Calculated properties

CH₃N(CH₃)CH(O)CHN(CH₃)CH₃/Co(0001) | r2SCAN+rVV10//rev-vdW-DF2 (remark: the same calculation in rev-vdW-DF2 missed its lab check) | formation energy ΔEf with respect to gaseous CH₄, NH₃, H₂O and H₂: 5.88 eV
amorphous ternary oxide containing indium and gallium in a mole ratio of 1 to 1, In atom (bonded to 6 O at 2.13 to 2.42 Å), defect-free, quenched sample 3 | r²SCAN (remark: such values missed their lab check, which had only other elements; a learned potential made the glass) | ¹¹⁵In C_Q: 149 MHz | electric field gradient asymmetry parameter: 0.89
BH₃* + Cl* → BH₂* + HCl* step on the (321) surface of Mo | harmonic transition-state theory on rev-vdW-DF2 (remark: this method missed its lab check on barriers; the barrier may be too low, as DFT didn't follow the whole path) | log10 of the forward rate constant in s⁻¹ at 200 °C, per site at unit coverages: -16.4 | log10 of the forward rate constant in s⁻¹ at 300 °C, per site at unit coverages: -10.9 | log10 of the forward rate constant in s⁻¹ at 400 °C, per site at unit coverages: -7.0 | log10 of the reverse rate coefficient in s⁻¹ per surface site at 300 °C, for unit coverages of the reacting species: 6.8
free-standing (101) slab of polar orthorhombic (Pca21) ZrO₂ with 8 cation layers, polar axis c, with 1 × (OH⁻ added on the positive face and H⁺ added on the negative face) per 37 Å² cell | r2SCAN+rVV10 (remark: not checked against measurements) | effective CN in cation plane 1, counted from the surface toward which the polarization points: 5.2 | effective CN in cation plane 2, counted from the surface toward which the polarization points: 6.7 | effective CN in cation plane 3, counted from the surface toward which the polarization points: 6.8 | effective CN in cation plane 4, counted from the surface toward which the polarization points: 6.7 | effective CN in cation plane 5, counted from the surface toward which the polarization points: 6.7 | effective CN in cation plane 6, counted from the surface toward which the polarization points: 6.8
the reaction AlBrCl3* → AlBrCl2* + Cl* on Al-terminated Al3Ta(110) | harmonic transition-state theory on optB88-vdW//rev-vdW-DF2 (remark: the same calculation in rev-vdW-DF2 missed its lab check on barriers) | log10 of the forward rate constant in s⁻¹ at 200 °C: 12.1 | log10 of the forward rate constant in s⁻¹ at 300 °C: 12.2 | log10 of the forward rate constant in s⁻¹ at 400 °C: 12.2 | log10 of the reverse rate coefficient in s⁻¹ per surface site at 300 °C, for unit coverages of the reacting species: 9.9
gaseous RuCl3(NH2), name: amidotrichlororuthenium | PBE0-D3(BJ)//ωB97X-D3(BJ) | ΔE(singlet → triplet) excluding zero-point energy: 0.19 eV
antipolar orthorhombic Pbca Hf₀.₅Zr₀.₅O₂ with a cerium cation fraction of 6.25%, clamped to the polar phase's (111) plane at +2% biaxial strain, in its own lowest orientation, one quasi-random Hf15Zr15Ce2O64 cell | r2SCAN+rVV10 (remark: not checked against measurements) | shortest pseudocubic lattice parameter: 5.098 Å | bpc (apc ≤ bpc ≤ cpc): 5.127 Å | long-axis lattice parameter of the pseudocubic cell: 5.300 Å
one Nb atom on free-standing monolayer 1H-MoS2 with two neighbouring empty S columns | r2SCAN+rVV10 (remark: not checked against measurements; leaving the opening costs more; a lower state that displaces an atom of the sheet isn't counted) | penetration barrier through the sheet from the most stable site: 2.22 eV
gas-phase dissociation Si(nPr)F3 → SiF3 + nPr | B2GP-PLYP-D3(BJ)//ωB97X-D3(BJ) (remark: not checked against measurements) | bond strength (BDE, 0 K): 4.12 eV
ionizing collision of an electron with a free SiCl₃ molecule producing SiCl₂ + Cl⁺ + 2e | PBE0-D3(BJ)//ωB97X-D3(BJ) (remark: not checked against measurements) | thermodynamic threshold energy at 0 K: 15.96 eV
short-circuited SrIrO₃/BaTiO₃/SrIrO₃ (001) capacitor with a tetragonal P4mm film and IrO₂-terminated electrodes, 17 cation planes thick, ending in BaO, cubic perovskite SrIrO3 strained to fit the film, abrupt single-domain model | r2SCAN+rVV10 (remark: this method missed its lab check; a band edge is near the Fermi level in r2SCAN+rVV10, so carriers may spill into the film; includes any change in the interface's bonding) | change in electron barrier height on polarisation reversal (pointing away from the electrode minus towards it): 0.79 eV | electron barrier change ΔΦn upon switching, scaled to the thick-film limit (polarization away from the electrode minus toward it): 1.57 eV | effective screening length of the electrodes: 0.202 Å
gaseous SiMe2(OMe)2, name: dimethoxydimethylsilane | ωB97M-V//ωB97X-D3(BJ) | change in cation energy upon geometry optimization from the neutral structure: -0.73 eV
low-density a-InGaZnO₄ (ρ = 5.24 g/cm³), In atom (neighbours O at 2.10, 2.12, 2.20 and 2.33 Å; nearest metal Zn at 3.15 Å; 2.35 Å from the defect) with the most spin in its sphere at an O vacancy holding one H (charge 0; as H on metal; the missing O was bonded to 1 In, 1 Ga and 1 Zn; nearest metals Ga at 1.9 Å, Zn at 2.3 Å, In at 2.3 Å, Zn at 2.7 Å and In at 3.2 Å) | r²SCAN (remark: not checked against measurements; a learned potential made the glass; it may ionize in a larger cell; this method's Ga and In couplings were 30 to 70% too small in two measured radicals; the isotropic part lacks core polarization; this form is never the stable one in HSE06) | a_iso(¹¹⁵In): 6834 MHz | principal hyperfine parameter Aii of ¹¹⁵In (smallest in magnitude): 6750 MHz | intermediate-magnitude principal value of the ¹¹⁵In hyperfine tensor: 6758 MHz | principal ¹¹⁵In hyperfine coupling constant of greatest magnitude: 6994 MHz
free-standing (111) slab of polar orthorhombic (Pca21) HfO₂ with 5 cation layers, polar axis c, at -1.5% biaxial strain, bare | one-shot HSE06 on r2SCAN+rVV10 orbitals and geometries (remark: this method missed its lab check; the k-mesh can miss a band edge) | ionization energy (IE) from the bulk VBM at the face with positive polarization charge: 7.02 eV | bulk-referenced ionization potential of the negatively polarized surface: 9.47 eV
Cl on S's site near the interface of amorphous HfO2 on monolayer MoS2, 1.3 Å into the monolayer MoS2 from interface 1 | HSE06+D3(BJ) (remark: one site in one model; includes a wider rearrangement of the stack; this method missed its lab check) | +1/0 transition energy above the valence-band top of single-layer MoS₂: 1.65 eV
SiF₂ on Si-terminated TaSi₂(101̄2) | optB88-vdW//rev-vdW-DF2 (remark: the same calculation in rev-vdW-DF2 missed its lab check on binding energies) | harmonic Gibbs free energy of adsorption at 10 Pa and 200 °C: -0.44 eV | harmonic Gibbs free energy of adsorption at 10 Pa and 300 °C: -0.20 eV | harmonic Gibbs free energy of adsorption at 10 Pa and 400 °C: 0.04 eV